{"compound": "rhombohedral CrZrCN", "space_group": "R3m", "system": "neutral vacancy on the N sublattice, 28-atom supercell, referenced to the pure elements", "method": "r2SCAN meta-GGA", "remark": "not the ground state", "energy of formation [eV]": 2.5}